Computed values

- vitreous Zr2Al2O7, reaction Al-O + HCl → Al-Cl + H-O of one molecule with one Al-O bond, at one 1.83 Å bond picked as typical, with the attacked Al bonded to 4 O, and the leaving O to 3 Al and 1 Zr at angles of 92°, 101° and 110° to the bond, before the molecule comes: r²SCAN+rVV10 (remark: a learned potential made the glass) net Bader charge of the aluminum atom under attack 2.47 e, QTAIM charge of the leaving O atom -1.65 e